First-principles data

At the r²SCAN+rVV10 level, I4/mcm Mo5Si3(100) on I-42d SiO2(001) shows an interface dipole of -1.01 eV.

At the r²SCAN+rVV10 level, Im-3m W(100) on Ia-3 In2O3(100) shows an interface dipole of -0.85 eV.

According to r²SCAN+rVV10, a cubic C (100)/orthorhombic BaTiO3 (100) stack has an interface dipole of 1.52 eV.

At the r²SCAN+rVV10 level, a LaPd3 (111)/B (10-11) stack shows an interface dipole of -1.74 eV.

At the r²SCAN+rVV10 level, P-62m TaN(11-20) on I41/amd HfSiO4(110) shows an interface dipole of -0.24 eV.

According to r²SCAN+rVV10, a Cu2O (110)/cubic CdS (110) stack has an interface dipole of -0.58 eV.

At the r²SCAN+rVV10 level, a Pb2ZrTiO6 (110) [perovskite (100)]/ZnSe (100) stack shows an interface dipole of -0.70 eV.

According to r²SCAN+rVV10, a TaP (001)/InGaP2 (100) [zincblende (110)] stack has an interface dipole of -0.61 eV.

According to r²SCAN+rVV10, BiBrTe/arsenene bilayer has an interface dipole of -0.033 eV.

At the r²SCAN+rVV10 level, a Ba4Ta2O9 (0001)/Sb2TeSe2 (0001) stack shows an interface dipole of -0.54 eV.

According to r²SCAN+rVV10, a Zn2SnO4 (101) [spinel (111)]/CaMg2N2 (0001) stack has an interface dipole of 0.88 eV.

According to r²SCAN+rVV10, a Ni3Sn4 (100)/AgTcO4 (101) stack has an interface dipole of -0.57 eV.